Calculated properties

| Compound | Space group | System | Functional | Result |
|---|---|---|---|---|
| Ba₄SrAu intermetallic | P2₁/m | Ga-on-Au substitution, substitution level 1/4 | LDA | net spin moment of the cell 0.000 μB; largest spin moment on one atom 0.000 μB |
| magnesium titanium nitride MgTi₄N₅ | Immm | (010) facet, 4.2 Å slab | r2SCAN | work function 2.57 eV |